Simulation summary

Q: What does transition-state theory on r²SCAN+rVV10 give for the reaction Hf(NMe2)4 → C8H23HfN4* + H* (by C-H scission; Hf(NMe2)4 = tetrakis(dimethylamido)hafnium) at a full inhibitor layer of (dimethylamino)trimethylsilane (bound by SiMe3(NMe2) → SiC5H14N* + ½ H2; 2.0 per nm²), less one molecule per cell, on bare Co(0001) slab (cell footprint 1.47 nm², gas pressure set to 10 Pa) (remark: not checked against measurements; an unconfirmed saddle; assumes that the H is carried off; with estimated vibrations)?
A: The log10 of the net rate per site in s⁻¹, ignoring competing reactions (150 °C) is 0.2, the log10 of the net rate per site in s⁻¹, ignoring competing reactions (250 °C) is -0.9 and the log10 of the net rate per site in s⁻¹, ignoring competing reactions (350 °C) is -1.6.

Task: estimate the PBEsol result for Al replacing Ru at the coincidence interface between RuAl(110) and Ti(0001) (interfacial area of 1.26 nm² per antisite, 10:18 surface-cell matching, rotated 5.3°, strains of -2.2% and -4.2% applied to Ti) (remark: not checked against measurements; an idealized interface, with no sites tried inside the Ti; a lower structure may exist; a lower, rearranged form isn't counted).
Answer: segregation energy from a substitutional site in bulk RuAl (negative if bound) (most stable site) 0.05 eV

Task: estimate the CCSD(T)//PBE0-D3(BJ) result for the gas-phase reaction SiPh(OMe)3 + HF → SiF(OMe)3 + C6H6 (remark: not checked against measurements; the barrier from the reactants' complex may be much higher).
Answer: activation enthalpy at 298 K (one step, from separated reactants) 127.8 kJ/mol

Q: What does r²SCAN-D4/SMD//B3LYP-D4 with 12 explicit outer waters give for the displacement of 2 H2O from [Ni(H2O)6]²⁺(aq) by C2H6O2(aq) to form [Ni(C2H6O2)(H2O)4]²⁺(aq) (ligand, in any protonation state: ethylene glycol) (remark: the same calculation in ωB97M-V/SMD missed its lab check; the method's mean absolute error on like measurements is 1.9 log units)?
A: The log10 of the binding constant at 25 °C is 2.0.

Task: estimate the ωB97M(2)//PBE0-D3(BJ) result for the gas-phase reaction Ru(hfac)2(CO)2 → Ru(hfac)(CO)2 + hfac (hfac: hexafluoroacetylacetonate) (remark: not checked against measurements).
Answer: reaction enthalpy at 298 K 361.7 kJ/mol

Task: estimate the PBEsol result for ZrO2:Y (Pca2₁, 6.25% cation-site substitution, 1.56% of O sites vacant for charge balance) ((111)-oriented film at +1% epitaxial strain, biaxial, one Zr30Y2O63 special quasirandom structure, uniform switching in which polar layers become spacers and vice versa) (remark: the same calculation in r2SCAN+rVV10 missed its lab check; real films switch at far lower fields).
Answer: intrinsic coercive field from the path's steepest slope (forward) 6.6 MV/cm and intrinsic coercive field from the path's steepest slope (backward) 4.6 MV/cm

Q: What does HSE06 on r²SCAN+rVV10 geometries give for zinc blende GaN co-doped with 4.17% Zn and 4.17% Si on the cation sites (zero stress, one Ga44Zn2Si2N48 special quasirandom structure (SQS)) (remark: this method missed its lab check)?
A: The computed band gap (counting any defect levels) is 2.60 eV.

Task: estimate the binary-encounter-Bethe (BEB) theory on Hartree-Fock orbitals with an ωB97M-V threshold result for gaseous BeH2 (name: beryllium dihydride) (remark: not checked against measurements).
Answer: electron-impact ionization rate coefficient (Maxwellian electrons, kT = 2 eV) 6.5e-17 m³/s, electron-impact ionization rate coefficient (Maxwellian electrons, kT = 3 eV) 6.6e-16 m³/s, electron-impact ionization rate coefficient (Maxwellian electrons, kT = 5 eV) 4.8e-15 m³/s and electron-impact ionization rate coefficient (Maxwellian electrons, kT = 10 eV) 2.4e-14 m³/s

Task: estimate the ωB97M-V//r²SCAN+rVV10 with a CCSD(T) cluster correction result for the reaction SiH2(g) + H* → SiH3* (insertion in a surface bond) at a surface Si atom at a step's edge on bilayer-stepped 4H-SiC(000-1):H surface (periodic surface cell, 2.62 nm²) (remark: not checked against measurements).
Answer: activation barrier (from the adsorbed state) 0.30 eV and reverse barrier 1.75 eV

Task: estimate the CCSD(T)//PBE0-D3(BJ) result for the gas-phase reaction GeH(NMe2)3 → Ge(NMe2)3 + H.
Answer: bond dissociation enthalpy at 298 K 341.4 kJ/mol

Task: estimate the RPBE//rev-vdW-DF2 result for dissociation of surface-bound cyclo[CH(SiH2)CHCHCHCH] into cyclo[CH(SiH)CHCHCHCH]* and H* on NbSi2(10-12) terminated by Si.
Answer: activation barrier from the adsorbed reactant 0.79 eV

Q: What does HSE06 give for H_O in low-density a-InGaZnO4 (5.24 g/cm³) (averaged over 3 sites coordinated by 2 In and 2 Zn, EF at the CBM, referenced to ½O2 and ½H2) (remark: a learned potential made the glass; not checked against measurements; some of its traps are shallow in r2SCAN, and may ionise in a larger cell)?
A: The formation energy (charge -1) is 3.68 eV.

Task: estimate the r²SCAN-D4//ωB97X-D3(BJ) result for gaseous Rh(CO)(CNMe) (name: carbonyl(methyl isocyanide)rhodium) (remark: not checked against measurements; a ground state's spin is unsure).
Answer: adiabatic ionization energy 6.86 eV

Q: What does r²SCAN on HSE06 geometries give for P on Si's site in α-quartz SiO2 (P3221) (charge 0, spin 1/2, about C2 symmetry, nucleus: O with 2 Si at 1.61 to 1.62 Å, 4.09 Å from the atom with the most spin, mean of 2 alike) (remark: this charge is never the stable one; in a test radical the isotropic part was over 25% off the all-electron value)?
A: The isotropic ¹⁷O hyperfine coupling a is -6.03 MHz and the axial ¹⁷O hyperfine coupling b (A∥ = a + 2b) is -1.95 MHz.

Q: What does ωB97M-V without VV10//ωB97X-D3(BJ) give for gaseous MgF (name: magnesium monofluoride) (remark: not checked against measurements)?
A: The mean static electronic polarizability is 7.19 Å³.

Task: estimate the ωB97M-V with measured sublimation enthalpies result for the reaction Ir(EtCp)(CO)2(g) + 1/4 O2(g) → Ir(s) + cyclo[C(CHCH3)CHCHCHCH](g) + 2 CO(g) + 1/2 H2O(g) (remark: this method missed its lab check).
Answer: reaction enthalpy at 298 K 0.67 eV

Task: estimate the r²SCAN on r²SCAN+rVV10 geometries result for the reaction Si-C + H2 → Si-H + H-C of one molecule with one Si-C bond in amorphous SiBCN network in which 8% of the atoms are hydrogen (simulation cell Si28B24N54C8H10) (cleavage of one 1.82 Å bond selected for a low-lying TS, attacked Si coordinated to 3 N and 1 C, departing C to 1 B and 2 Si at 106° and 133° relative to the cleaved bond) (remark: barely checked against measurements; the glass is a bond-switching model; other bonds change too; this glass's gap and easiest reactions may be those of defects; probably about 0.2 eV too low, to judge by coupled cluster on molecules; the attacked bond doesn't fully break).
Answer: activation barrier (from the molecule's lowest state beside the bond) 1.52 eV

Task: estimate the PBE0-D3(BJ)//ωB97X-D3(BJ) result for GeCl(OH)3 → GeCl(OH)2 + OH (gas phase) (remark: not checked against measurements).
Answer: bond dissociation energy at 0 K 4.16 eV

Q: What does a collision-limit estimate on PBE0-D3(BJ) give for the gas-phase reaction LiF → Li + F (remark: not checked against measurements)?
A: The log10 of an upper bound on the high-pressure rate constant in s⁻¹ (200 °C) is -44.8, the log10 of an upper bound on the high-pressure rate constant in s⁻¹ (300 °C) is -34.3 and the log10 of an upper bound on the high-pressure rate constant in s⁻¹ (400 °C) is -26.9.

Q: What does LAK on r²SCAN geometries give for an O atom (bonded to 2 Ga and 1 Zn; 3.61 Å from the defect) at interstitial H (charge +1; as a hydroxyl; nearest metals Ga at 2.3 Å, Ga at 2.4 Å, Ga at 2.5 Å, Ga at 2.5 Å and Ga at 3.1 Å) in amorphous ternary oxide containing gallium and zinc in a mole ratio of 5 to 1 (remark: such values missed their lab check; a learned potential made the glass)?
A: The quadrupole coupling C_Q of ¹⁷O is 4.56 MHz.

Q: What does ωB97X-D3(BJ) give for gaseous AlCl2Br⁺ (doublet, cation of: bromodichloroaluminium)?
A: The shortest Al-Cl distance (center to ligand) is 2.007 Å, the longest Al-Cl distance (center to ligand) is 2.082 Å, the Al-Br distance is 2.310 Å, the smallest Br-Al-Cl angle is 83 degrees, the largest Br-Al-Cl angle is 134 degrees and the Cl-Al-Cl angle is 144 degrees.

Task: estimate the B2GP-PLYP-D3(BJ)//ωB97X-D3(BJ) result for dissociative electron attachment to gas-phase SeI3 yielding I⁻ and SeI2 (remark: not checked against measurements).
Answer: thermochemical threshold energy at 0 K -2.52 eV

Task: estimate the r²SCAN ΔSCF on r²SCAN+rVV10 geometries result for an O atom (in C4H10AlO; bonded to C and Al, and to Ru of the surface) of reacted AlMe2(OiPr) (split into C4H10AlO (on Ru) and CH3 (on Ru)) on Ru(0001) (clean surface) (coverage 0.99 × 10¹⁴ cm⁻²) (remark: not checked against measurements; other products may be lower).
Answer: core-level O 1s binding-energy shift (relative to O bonded to C and Al in gaseous AlMe2(OiPr), after adding the adsorbate-free surface's work function) -0.63 eV, initial-state part of the O 1s shift (relative to O bonded to C and Al in gaseous AlMe2(OiPr), after adding the adsorbate-free surface's work function) 2.11 eV and final-state (screening) part of the O 1s shift (relative to O bonded to C and Al in gaseous AlMe2(OiPr), after adding the adsorbate-free surface's work function) -2.74 eV

Task: estimate the transition-state theory on r²SCAN+rVV10 result for the reaction [C4H9S]* + MoO2Br2 → Br* + [C4H9S]MoO2Br* at a full inhibitor layer of butanethiol (bound by BuSH → C4H9S* + ½ H2; 5.6 per nm²), less one molecule per cell, on clean TiN(100) (cell footprint 1.78 nm², gas pressure set to 10 Pa) (remark: not checked against measurements; a higher saddle may lie on the way; from a constrained structure, not a true saddle; its electronic state is in doubt; the reference layer relaxed to a lower form; the top may be a constrained point on the way into the layer; with estimated vibrations).
Answer: Arrhenius activation energy of the reaction from the adsorbed state (400 °C) 0.24 eV, log10 of the prefactor of the reaction from the adsorbed state in s⁻¹ (400 °C) 12.3, log10 of the rate constant of the reaction from the adsorbed state in s⁻¹ (400 °C) 10.5 and log10 of the forward rate per site in s⁻¹, ignoring the reverse reaction (400 °C) 0.1